Computed values

trigonal GeSb₄Se₇ in P-3m1, substitutional chlorine impurity at the selenium site (site 3 of 4), 1 in 28 by rVV10 → substitutional energy -0.3 eV
rhombohedral PtCoGe₄ in R-3m by BEEF-vdW → electronic density of states near the Fermi level (within about 0.2 eV) 0.285 states/eV per atom
YScO3 in R3, Ti substituting for Sc (site 2 of 2), 1 in 8 by PET-OMat-S+D3(BJ) (machine-learned potential) → substitutional energy 1.3 eV
zircon-type hafnium silicate, substitutional iridium impurity at the hafnium site, 1 in 8 by LDA → total spin moment m_s of the cell 1 μ_B, largest atomic spin magnetic moment 0.588 μ_B
cubic In₄Cu₄La₃ in I-43m by TM (remark: doubtful: it includes the strain energy of another functional's geometry) → E_form -0.3 eV/atom
rhombohedral lithium azide (LiN₃) in R-3m, (11-20) face, 4.9 Å film by WC → electron affinity 2.3 eV
tetragonal yttrium disilicide(110), 8.3 Å film by HSE06 (remark: doubtful: it includes the strain energy of another functional's geometry) → surface energy γ 0.7 J/m^2
triclinic BiCdSb in P1, neutral vacancy on the cadmium sublattice (site 2 of 2), 36-atom cell, from the pure elements by PET-OMat-S (machine-learned potential) (remark: doubtful: it relaxed to a cell whose proportions differ from the given one's by over 8%) → E_f 0.5 eV
monoclinic Ge₄C(110) in C2/m, 14.4 Å film by AM05 → electron affinity 4.2 eV
tetragonal PdPtCo₂ in P4/mmm by SevenNet-l3i5 (machine-learned potential) → C44 99.49 GPa, Poisson's ratio from the Hill-averaged bulk and shear moduli 0.317, polycrystalline longitudinal sound velocity 4.778 km/s, shear sound speed (polycrystalline) 2.476 km/s, elastic Debye temperature θ_D 346.3 K
Al3N2As in P3m1, neutral Al vacancy (site 6 of 6), 36-atom cell, from the pure elements by mBEEF (remark: doubtful: it includes the strain energy of another functional's geometry) → E_f 2.0 eV
monoclinic Ga₃In₃SeTe₅ in Cm, substitutional mercury impurity at the gallium site (site 2 of 3), 1 in 9 by rVV10 → substitutional energy 0.9 eV
tetragonal Cu₃CoTi₄ in I4mm by LDA → electronic density of states near the Fermi level (within about 0.2 eV) 0.824 states/eV per atom
monoclinic SnHf₃Se₆Te₂ in Cm, 2D form, 1 layer by r2SCAN+D3(BJ) → calculated VBM–CBM gap 0.0 eV
monoclinic CdCa₂I₆ in C2/m, neutral vacancy on the iodine sublattice (next to 2 Ca and 1 Cd), 27-atom cell, from the pure elements by rVV10 → E_f 3.2 eV
ordered Mg₀.₂₅Zn₀.₇₅Te, (11-20)-oriented film, about 11 Å thick, with Se for the outermost Te by r²SCAN → electron affinity 3.1 eV